Crystal  Symmetry  Case  Method  Remark  Result
BiSbSeTe2  -  Ti substituting for Bi in a sheet, 1 in 4  PBE  doubtful: the moment doesn't fit the electron count, so bands are partly filled on this k-mesh  net spin moment of the cell 0.778 μB; largest spin moment on one atom 0.622 μB
SbNbTe4  Pmn21  -  PBE+D3(BJ)  -  lattice constant a 3.655 Å; lattice constant b 6.248 Å; lattice constant c 14.34 Å; density 7.354 g/cm³; mean distance to the nearest neighbour 2.870 Å; mean spacing of the layers 7.170 Å
NbTaC2  C2/m  -  PBEsol  -  volume 11.0 Å³ per atom
trirutile magnesium tantalate(001) slab  -  9.2 Å film  PET-MAD-S 1.6 (machine-learned potential)  -  surface energy 2.15 J/m²
CuPt-ordered Ga2AsSb  -  substitutional Te impurity at the Sb site (TeSb), 1 in 7  PBEsol  -  lattice constant a 4.200 Å; mean distance from the doped site to its 4 nearest neighbours 2.712 Å; change in volume per atom 1.248 %
bcc Fe  Im-3m  (111) surface, 8.2 Å film  PBEsol  -  net magnetic moment 2.52 μB per atom
Cu2Ni  -  (010) film, about 11 Å thick, with Ag for the outermost Cu  LDA  doubtful  net magnetic moment 0.02 μB per atom
GaLaMg  P31m  neutral antisite Mg on the La sublattice (MgLa), 27-atom cell  vdW-DF2  -  density of states within about 0.4 eV of the Fermi level 0.508 states/eV per atom